Calculated properties

- H_i in amorphous InGaZnO4 generated with a cooling rate of 270 K/ps, 168-atom model no. 6: HSE06 + transition-state theory with r²SCAN prefactors (remark: a learned potential made the glass; the activation energy is too high, to judge by measurements) log10 of the defect diffusion coefficient in cm²/s for charge state +1 at 100 °C -19.5, log10 of the defect diffusion coefficient in cm²/s for charge state +1 at 200 °C -15.8, log10 of the defect diffusion coefficient in cm²/s for charge state +1 at 300 °C -13.4, log10 of the defect diffusion coefficient in cm²/s for charge state +1 at 400 °C -11.7
- O-site vacancy in the amorphous phase of In2O3, 180-atom model no. 2: HSE06 (relaxed in HSE06) + transition-state theory with r²SCAN prefactors (remark: a learned potential made the glass; not checked against measurements; corrected for the glass's own relaxation) log10 of the defect diffusion coefficient in cm²/s for charge state +2 at 100 °C -14.5, log10 of the defect diffusion coefficient in cm²/s for charge state +2 at 200 °C -11.8, log10 of the defect diffusion coefficient in cm²/s for charge state +2 at 300 °C -10.0, log10 of the defect diffusion coefficient in cm²/s for charge state +2 at 400 °C -8.8
- an O vacancy in amorphous Ga-Zn oxide (Ga:Zn = 1:1), 162-atom sample no. 7: HSE06 (relaxed in HSE06) + transition-state theory with r²SCAN prefactors (remark: a learned potential made the glass; not checked against measurements) log10 of the defect diffusion coefficient in cm²/s for charge state +2 at 100 °C -24.2, log10 of the defect diffusion coefficient in cm²/s for charge state +2 at 200 °C -19.2, log10 of the defect diffusion coefficient in cm²/s for charge state +2 at 300 °C -16.1, log10 of the defect diffusion coefficient in cm²/s for charge state +2 at 400 °C -13.9
- amorphous indium gallium oxide (In:Ga = 1:1 in atomic ratio) with interstitial hydrogen, 180-atom model no. 7: HSE06 + transition-state theory with r²SCAN prefactors (remark: a learned potential made the glass; the activation energy is too high, to judge by measurements) log10 of the defect diffusion coefficient in cm²/s for charge state +1 at 100 °C -23.1, log10 of the defect diffusion coefficient in cm²/s for charge state +1 at 200 °C -18.4, log10 of the defect diffusion coefficient in cm²/s for charge state +1 at 300 °C -15.4, log10 of the defect diffusion coefficient in cm²/s for charge state +1 at 400 °C -13.2
- V_O defect in amorphous In-Zn oxide, In/Zn = 5/1, 174-atom model no. 1: r²SCAN + transition-state theory (remark: a learned potential made the glass; not checked against measurements) lg(D / cm² s⁻¹) at 100 °C, Fermi level at EC, with trapping at charge 0 -19.0, lg(D / cm² s⁻¹) at 200 °C, Fermi level at EC, with trapping at charge 0 -15.5, lg(D / cm² s⁻¹) at 300 °C, Fermi level at EC, with trapping at charge 0 -13.2, lg(D / cm² s⁻¹) at 400 °C, Fermi level at EC, with trapping at charge 0 -11.6
- V_O defect in amorphous In-Ga oxide, In/Ga = 1/2, 180-atom model no. 8: DD-PBE0 + transition-state theory with r²SCAN prefactors (remark: a learned potential made the glass; not checked against measurements; corrected for the glass's own relaxation; a lower path may be missing) lg(D / cm² s⁻¹) at 100 °C, Fermi level at EC, with trapping at charge 0 -36.0, lg(D / cm² s⁻¹) at 200 °C, Fermi level at EC, with trapping at charge 0 -28.5, lg(D / cm² s⁻¹) at 300 °C, Fermi level at EC, with trapping at charge 0 -23.5, lg(D / cm² s⁻¹) at 400 °C, Fermi level at EC, with trapping at charge 0 -20.0
- an O vacancy in amorphous In-Ga-Zn oxide (In:Ga:Zn = 2:1:1), 171-atom sample no. 3: HISS + transition-state theory with r²SCAN prefactors (remark: a learned potential made the glass; not checked against measurements; the highest saddle's energy is only estimated) lg(D / cm² s⁻¹) at 100 °C, Fermi level at EC, with trapping at charge 0 -20.0, lg(D / cm² s⁻¹) at 200 °C, Fermi level at EC, with trapping at charge 0 -15.7, lg(D / cm² s⁻¹) at 300 °C, Fermi level at EC, with trapping at charge 0 -13.0, lg(D / cm² s⁻¹) at 400 °C, Fermi level at EC, with trapping at charge 0 -11.0
- V_O in a-In-Ga-Zn-O (In:Ga:Zn = 1:1:4), average of all samples: HSE06 (relaxed in HSE06) + transition-state theory with r²SCAN prefactors (remark: a learned potential made the glass; not checked against measurements) lg(D / cm² s⁻¹) at 100 °C, Fermi level at EC, with trapping at charge 0 -21.9, lg(D / cm² s⁻¹) at 200 °C, Fermi level at EC, with trapping at charge 0 -17.4, lg(D / cm² s⁻¹) at 300 °C, Fermi level at EC, with trapping at charge 0 -14.6, lg(D / cm² s⁻¹) at 400 °C, Fermi level at EC, with trapping at charge 0 -12.5
- amorphous gallium zinc oxide (Ga:Zn = 2:1 in atomic ratio) with interstitial hydrogen, 168-atom model no. 2: HISS + transition-state theory with r²SCAN prefactors (remark: a learned potential made the glass; the activation energy is too high, to judge by measurements) lg(D / cm² s⁻¹) at 100 °C, Fermi level at EC, with trapping at charge -1 -24.7, lg(D / cm² s⁻¹) at 200 °C, Fermi level at EC, with trapping at charge -1 -19.8, lg(D / cm² s⁻¹) at 300 °C, Fermi level at EC, with trapping at charge -1 -16.5, lg(D / cm² s⁻¹) at 400 °C, Fermi level at EC, with trapping at charge -1 -14.3
- V_O in a-In-Ga-Zn-O (In:Ga:Zn = 3:1:2), 168-atom model no. 6: r²SCAN + transition-state theory (remark: a learned potential made the glass; not checked against measurements; corrected for the glass's own relaxation; a lower path may be missing) log10 of the defect diffusion coefficient in cm²/s for charge state +2 at 100 °C -18.9, log10 of the defect diffusion coefficient in cm²/s for charge state +2 at 200 °C -15.0, log10 of the defect diffusion coefficient in cm²/s for charge state +2 at 300 °C -12.5, log10 of the defect diffusion coefficient in cm²/s for charge state +2 at 400 °C -10.7
- V_O defect in amorphous In-Zn oxide, In/Zn = 2/1, 168-atom model no. 3: HSE06 + transition-state theory with r²SCAN prefactors (remark: a learned potential made the glass; not checked against measurements; corrected for the glass's own relaxation; a lower path may be missing) log10 of the defect diffusion coefficient in cm²/s for charge state +2 at 100 °C -16.6, log10 of the defect diffusion coefficient in cm²/s for charge state +2 at 200 °C -13.1, log10 of the defect diffusion coefficient in cm²/s for charge state +2 at 300 °C -10.9, log10 of the defect diffusion coefficient in cm²/s for charge state +2 at 400 °C -9.4
- hydrogen interstitial defect in amorphous In-Ga-Sn oxide of metal composition In:Ga:Sn = 4:1:1, 155-atom model no. 1: r²SCAN + transition-state theory (remark: a learned potential made the glass; the activation energy is too high, to judge by measurements) log10 of the defect diffusion coefficient in cm²/s for charge state +1 at 100 °C -19.9, log10 of the defect diffusion coefficient in cm²/s for charge state +1 at 200 °C -16.2, log10 of the defect diffusion coefficient in cm²/s for charge state +1 at 300 °C -13.8, log10 of the defect diffusion coefficient in cm²/s for charge state +1 at 400 °C -12.1